First-principles data

We ran HISS on O_i point defect near the SiO$_2$-on-Si$_3$N$_4$ interface (within amorphous SiO$_2$, 0.5 Å off interface 2, attached to 2 Si in charge state q = +2, to 2 Si in charge state q = -2) (remark: one site in one model; shallow levels aren't counted; includes a wider rearrangement of the stack; the defect moves or rebonds away from this site; its depth differs with its charge) and found that its energetically favored charge state with the Fermi level at the top of the valence band of amorphous Si$_3$N$_4$ is 2 e and its q at E$_F$ = E$_{CBM}$ of amorphous Si$_3$N$_4$ is -2 e.